DFT results

When the reaction MoOCl4 → MoOCl3* + Cl* (opening one of the surface's Si-O bonds) on SiO2 (amorphous, Si-CH3 surface density 4.1/nm²) (1.45 nm² supercell, gas pressure 10 Pa) is calculated with transition-state theory on rev-vdW-DF2//r²SCAN+rVV10 (remark: this method missed its lab check on sticking probabilities; a higher saddle may lie on the way; may include the release of crowding strain; one patch of a glass that a learned potential made; the slab may have a lower form; with estimated vibrations), the log10 of the forward rate constant from the adsorbed state (s⁻¹) at 250 °C is -0.2.